Calculated properties

Q: What does DFT (PBEsol) give for HfN in P-62m (-3% biaxial strain in the (0001) plane) (remark: doubtful: the average over energy may be far from the value at the Fermi level itself, and can even change the other way)?
A: The electronic DOS in a window of about ±0.2 eV centered on the Fermi energy is 0.502 states/eV per atom.